r2SCAN+rVV10 predicts that the reaction SiCl3* → SiCl2* + Cl* (further dissociation; following Si2Cl6 → SiCl3* + SiCl3*; the grafted Si is bonded to one O of the surface; SiCl3 = trichlorosilyl) on bare (0001) surface of α-Al₂O₃ (surface supercell of 1.37 nm²) has a ZPVE correction to the barrier height, referenced to the path's starting point of -0.01 eV.
r2SCAN+rVV10 predicts that the etch step (*Si)2SnCl2 + Cl(g) → (*Si)SnCl3 + *Si• (Cl• breaking the Sn-Si back bond, from the Sn side; once the site has reacted with 1 Cl2; Sn in place of the reacting Si atom) on Si(100)-(2×1) surface with every surface dimer terminated by one Cl per atom (cell area 1.18 nm²) (remark: a structure isn't fully relaxed; includes the strain of a crowded layer; its electronic state is in doubt) has a change in zero-point energy from the adsorbed state to the transition state of -0.01 eV.
r2SCAN+rVV10 predicts that the etch step (*Ge)2(*GeH)Ge(OH) + H2O(g) + NH3(g) → (*Ge)2Ge(OH)2 + *GeH2 + NH3(g) (H2O breaking the Ge-Ge dimer bond, with NH3 as the proton's relay) on (100) germanium with a 2×1 dimer reconstruction and every dimer atom singly H-terminated (in-plane cell area of 1.28 nm²) (remark: other bonds change too; the saddle covers only part of the step) has a vibrational zero-point correction to ΔE‡ with respect to the pre-reaction adsorption complex of -0.13 eV and a ΔE_ZPE of the transition state vs. separated reactants of 0.03 eV.
r2SCAN+rVV10 gives the ligand transfer F* + HBr → Br* + HF, which hands Br to a top Si atom (originally bonded to 3 O and 1 F) on am-SiO₂ with 4.1 F per nm² of surface (cell area 1.45 nm²) (remark: one patch of a glass that a learned potential made; the surface is metastable, as it has a lower form) a change in zero-point energy from the adsorbed state to the transition state of -0.01 eV, a ZPVE correction to the saddle-point energy relative to isolated reactants of 0.02 eV, a ZPVE correction to the adsorption energy before reaction of 0.03 eV and a zero-point energy correction to the reaction energy, from separated reactants to separated products of 0.03 eV.
r2SCAN+rVV10 gives the reaction O-H* + Zr(NMe2)4 → O-Zr(NMe2)3* + HNMe2 (first ligand exchange) on hydroxylated monoclinic HfO2(-111), with 2.3 terminal OH, 2.3 bridging OH and 2.3 H2O per nm² (1.31 nm² cell) (remark: other bonds change too) a ΔE_ZPE of the intrinsic activation barrier (adsorbed state → TS) of -0.04 eV, a ΔE_ZPE of the TS with respect to the separated reactants of -0.04 eV, a change in zero-point energy on adsorption, before reaction of 0.01 eV and a zero-point energy correction to the reaction energy from the separated reactants to the separated products of 0.00 eV.
r2SCAN+rVV10 predicts that the etch step (*N)SiF3 + HF(g) → *NH + SiF4(g) (HF breaking the last Si-N back bond; once the site has reacted with 2 HF) on a-Si₃N₄ (NH₂ areal density = 4.3 nm⁻², NH areal density = 4.3 nm⁻²) (surface Si with pre-reaction bonds to F of 1.58, 1.58 and 1.58 Å and to N of 1.67 Å, of which the 1.67 Å one breaks, lateral cell area 1.16 nm²) (remark: one patch of a glass that a learned potential made; one site of one small amorphous model; the surface is metastable, as it has a lower form) has a vibrational zero-point correction to ΔE‡ with respect to the pre-reaction adsorption complex of -0.05 eV, a ΔE_ZPE of the transition state vs. separated reactants of 0.00 eV and a change in zero-point energy upon adsorption, before reaction of 0.05 eV.
r2SCAN+rVV10 gives the ligand transfer F* + SnCl4 → Cl* + SnFCl3, which hands Cl to a top Mg atom (originally bonded to 5 F) on MgF2(110) (1.58 nm² cell) (remark: the saddle may be that of another motion) a change in zero-point energy from the adsorbed state to the transition state of 0.00 eV and a ZPVE correction to the saddle-point energy relative to isolated reactants of 0.03 eV.
r2SCAN+rVV10 gives the etch step (*O)SiF3 + HF(g) → *OH + SiF4(g) (HF breaking the last Si-O back bond, with a neighbouring group of the surface as the proton's relay; once the site has reacted with 2 HF; the site also has a dative bond to *NH2) on a-Si₂N₂O (1.7 NH₂ nm⁻², 3.4 OH nm⁻², 3.4 NH nm⁻²) (Si with initial-state bonds to F at 1.64, 1.64 and 1.67 Å, to N at 1.74 Å and to O at 1.77 Å, 1.77 Å bond cleaving, in a 1.18 nm² cell) (remark: one patch of a glass that a learned potential made; one site of one small amorphous model; other bonds change too; the reference surface relaxed to a lower form; the surface is metastable, as it has a lower form) a vibrational zero-point correction to ΔE‡ with respect to the pre-reaction adsorption complex of 0.00 eV and a ΔE_ZPE of the transition state vs. separated reactants of 0.07 eV.
r2SCAN+rVV10 predicts that the reaction F* + SiF3* → SiF4 (ligand's removal by a reducing agent's fragment; following SiF4 → SiF3* + F*; the grafted Si is bonded to one Co of the surface) on unpassivated Co(0001) surface (surface supercell of 0.84 nm²) has a ZPE contribution to the activation energy of 0.00 eV and a zero-point correction to ΔE_rxn, to the separated products of 0.03 eV.
r2SCAN+rVV10 predicts that the reaction H* + H* → H2(g) (recombinative desorption) at two bonded surface atoms (In-H and As-H) on InAs (110) surface, otherwise clean (surface supercell of 1.57 nm²) has a ZPE contribution to the activation energy of -0.07 eV and a zero-point correction to ΔE_rxn, to the separated products of -0.09 eV.
r2SCAN+rVV10 gives the etch step CH3F(g) → CH3 (on 3 Nb) + F (on 3 Nb) (CH3F breaking its C-F bond) on Nb (110) surface, no adsorbates (cell area 1.23 nm²) a change in zero-point energy from the adsorbed state to the transition state of -0.10 eV, a ZPVE correction to the saddle-point energy relative to isolated reactants of -0.07 eV, a ZPVE correction to the adsorption energy before reaction of 0.03 eV and a change in zero-point energy from the separated reactants to the product of -0.10 eV.
r2SCAN+rVV10 gives the etch step PF3(g) → F (on 1 Si) + PF2 (on 1 Ge) (PF3 breaking its P-F bond) on bare Si0.5Ge0.5(100), with buckled dimers (p(2×2)) (1.22 nm² cell) (remark: one random arrangement of the alloy) a vibrational zero-point correction to ΔE‡ with respect to the pre-reaction adsorption complex of -0.05 eV, a ΔE_ZPE of the transition state vs. separated reactants of 0.00 eV, a change in zero-point energy upon adsorption, before reaction of 0.05 eV and a zero-point vibrational energy (ZPVE) contribution to the reaction energy from isolated reactants to product of 0.01 eV.
r2SCAN+rVV10 gives the etch step *GaF2 + HCl(g) → *GaF2-Cl + H (on 1 O) (HCl splitting its H-Cl bond) on fluorinated β-Ga₂O₃(010) with 2.9 terminal F and 8.7 μ-F per nm² (at a site with one Ga that starts bonded to F at 1.75, F at 1.99, O at 1.87, O at 1.87 and O at 2.05 Å, 1.37 nm² cell) (remark: the surface is metastable, as it has a lower form) a vibrational zero-point correction to ΔE‡ with respect to the pre-reaction adsorption complex of -0.05 eV, a ΔE_ZPE of the transition state vs. separated reactants of 0.01 eV, a change in zero-point energy upon adsorption, before reaction of 0.06 eV and a zero-point vibrational energy (ZPVE) contribution to the reaction energy from isolated reactants to product of 0.16 eV.
r2SCAN+rVV10 gives the reaction SiH3CH3(g) → SiH2CH3* + H* (dissociative adsorption) at the two atoms of one dimer (bare Ge and bare Ge) on clean Ge0.875Sn0.125(001)-2×1, strained to the lattice of Ge (−1.9%) (2.56 nm² cell) (remark: one random arrangement of the alloy) a ΔE_ZPE of the intrinsic activation barrier (adsorbed state → TS) of -0.04 eV, a ΔE_ZPE of the TS with respect to the separated reactants of -0.02 eV, a change in zero-point energy on adsorption, before reaction of 0.02 eV and a zero-point correction to ΔE_rxn, from the separated reactants to the product of 0.02 eV.
r2SCAN+rVV10 predicts that the reaction C2H5* + H* → C2H6(g) (recombinative desorption) at two top atoms that face each other across a trough (Ga-C2H5 and As-H) on GaAs (110) surface, otherwise clean (surface supercell of 1.35 nm²) has a ZPE contribution to the activation energy of -0.07 eV and a zero-point correction to ΔE_rxn, to the separated products of 0.06 eV.